Calculated properties

At the rev-vdW-DF2 on r2SCAN+rVV10 geometries level, the reaction In-O + H2O → In-OH + H-O of one molecule with one In-O bond in amorphous phase of InGaZnO4 (at one 2.09 Å bond picked as typical, with the attacked In bonded to 5 O, and the leaving O to 1 Ga, 1 Zn and 1 In at angles of 102° and 137° to the bond) (remark: the same calculation in r2SCAN+rVV10 missed its lab check on reaction energies; a learned potential made the glass; other bonds change too; the search is unsure in glasses with a metal; the attacked bond doesn't fully break; the search may have missed a lower form) shows an overall reaction energy from the free gas molecule and guest-free glass to the product (negative if downhill) of 1.30 eV. At the r²SCAN level, chlorine at a Σ5 (001) twist grain boundary in face-centered cubic copper (1.56 solute atoms per nm²) (remark: this method missed its lab check) shows a minimum segregation energy over all sites, relative to the most stable bulk Cu site (negative if bound) of -0.90 eV. According to r²SCAN, an In atom (bonded to 5 O; 3.26 Å from the defect) at interstitial H (charge -1; as H on metal; nearest metals Ga at 1.6 Å, Ga at 2.9 Å, Ga at 3.1 Å, In at 3.2 Å and In at 3.2 Å) in amorphous In-Ga-Zn oxide (In:Ga:Zn = 1:4:1) (remark: not checked against measurements; a learned potential made the glass; usually not the lowest form at this charge; includes a lasting rearrangement of the glass; without the cell's charged background, about 0.2 eV higher per unit of positive charge; with the core hole its sign may differ) has an In 1s XPS binding energy shift (initial-state approximation) referenced to the mean of all In sites in the defect-free film of -0.07 eV and an initial-state In 1s core-level binding energy shift relative to the same atom in the defect-free structure of -0.43 eV. At the ωB97M-V with measured sublimation enthalpies level, MoF5 + 5/3 (CH3)2NNH2 → Mo + 5/3 CH3NCH2 + 5/6 N2 + 5 HF (Mo solid, all other species in the gas phase) (remark: this method missed its lab check) shows a ΔrH(298 K) of -0.37 eV.